Computed values

Calculations on MgCdCl4 (C2/m) with PBE+D3(BJ) yield a frequency of the lowest Γ-point optical mode (negative values denote imaginary frequencies) of 70.27 cm-1.
Calculations on Ti5C2N3 (Immm) with MACE-MPA-0 (machine-learned potential) yield a frequency of the lowest Γ-point optical mode (negative values denote imaginary frequencies) of 151.1 cm-1.
Calculations on Ga2CS (R3m) with DFT (PBE) yield a frequency of the lowest Γ-point optical mode (negative values denote imaginary frequencies) of 99.82 cm-1.
With DFT (PBE), we obtain for CaSc2CO2 (I4/mmm) a frequency of the lowest Γ-point optical mode (negative values denote imaginary frequencies) of 116.0 cm-1.